Calculated properties

HISS + transition-state theory with a kT/h prefactor gives an N vacancy near the interface of Si3N4 on the polar faces of Al0.25Ga0.75N (3.9 Å into the Al0.25Ga0.75N from interface 1, the metal face, (0001), of Al0.25Ga0.75N against Si3N4, total charge +1, reaction: the N vacancy + H2 → 2 H on its cations) (remark: one path at one site in one model; not checked against measurements) a log10(k_reverse [s⁻¹]) at 125 °C, incl. ZPE of -19.3 and a log10(k_reverse [s⁻¹]) at 400 °C, incl. ZPE of -5.9.

r2SCAN + transition-state theory with a kT/h prefactor predicts that a vacant oxygen site near the boundary between the Al2O3 overlayer and arsenic-terminated In0.5Ga0.5As(001) (1.8 Å into the amorphous Al2O3 from interface 1, the upper As-terminated (001) face of In0.5Ga0.5As against Al2O3, total charge +2, reaction: H in the O vacancy + H on a nearby anion → the vacancy + H2) (remark: one path at one site in one model; the H2 is bound to the site; not checked against measurements) has a log10(k_reverse [s⁻¹]) at 125 °C, incl. ZPE of 9.0 and a log10(k_reverse [s⁻¹]) at 400 °C, incl. ZPE of 10.8.

r2SCAN+rVV10 + transition-state theory with a kT/h prefactor gives a regular Si-O bond near the interface of amorphous SiO2 on β-Ga2O3(-201) (1.7 Å into the amorphous SiO2 from interface 1, total charge 0, reaction: Si-O + H2 → Si-H + H-O) (remark: one path at one site in one model; the bonds that change differ from those named; an end point may not be fully relaxed; more than one step, with one saddle converged; not checked against measurements) a log10(k_reverse [s⁻¹]) at 125 °C, incl. ZPE of -6.4 and a log10(k_reverse [s⁻¹]) at 400 °C, incl. ZPE of 1.7.